Calculations on Hf substituting for Ti in Ti2TaCo3 [P4/mmm] (1 in 8) with r²SCAN (remark: doubtful: it relaxed to a cell whose proportions differ from the given one's by over 8%) yield an energy of substitution of -3.28 eV.
Calculations on Nb1 Si4 Ti1 [C2/m, no. 12] with SCAN+rVV10 yield a N(E) within ~0.4 eV of EF of 0.388 states/eV per atom.
With r2SCAN+D3(BJ), we obtain for SnZrNb2S8 [P3m1] a N(E) within ~0.4 eV of EF of 0.344 states/eV per atom.
With MACE-MPA-0 (machine-learned potential), we obtain for Co1 Ge1 Ir1 O6 [P-31m, no. 162] a stiffness matrix element C44 of 34.47 GPa, a maximum zone-centre vibrational frequency of the computational cell of 602.9 1/cm, a VRH Poisson's ratio of 0.408, an aggregate compressional wave velocity VP of 4.309 km/s, a polycrystalline shear wave velocity of 1.696 km/s and a ΘD (elastic) of 265.4 K.
With r²SCAN, we obtain for Ge substituting for Te (4-fold site) in Ga2Te5 [I4/m] (1 in 20) an energy of substitution of 0.66 eV.
Calculations on a neutral Ni vacancy in Ag2Cu3NiSn2 [Pm] (32-atom cell, from the pure elements) with GGA-PBEsol yield a formation energy of 0.54 eV.
With r²SCAN, we obtain for a neutral O interstitial defect in Li1 Lu1 S2 [R-3m, no. 166] (28-atom cell, chemical potentials of the pure elements) a formation energy of -0.72 eV.
Calculations on the (010) surface of Co3 Fe1 Pd3 [Imm2, no. 44] (slab thickness = 5.3 Å) with r²SCAN yield a γ_surf of 2.00 J/m2.
Calculations on Hf substituting for Ti in TiWRu3Co3 [P-4m2] (1 in 4) with GGA-PBEsol yield a N(E) within ~0.4 eV of EF of 1.106 states/eV per atom.
With GGA-PBEsol, we obtain for Al1 Ga3 La1 [I4mm, no. 107] an enthalpy of formation of -0.49 eV atom⁻¹.
With PET-MAD-S 1.6 (machine-learned potential), we obtain for the (001) surface of YPdGa [Pnma] (11.3 Å film) a γ_surf of 1.63 J/m2.
Calculations on the (001) surface of rock-salt USb (slab thickness = 18.3 Å) with r²SCAN (remark: doubtful: the cell isn't fully relaxed) yield a net magnetic moment μ of 1.46 Bohr magnetons per atom.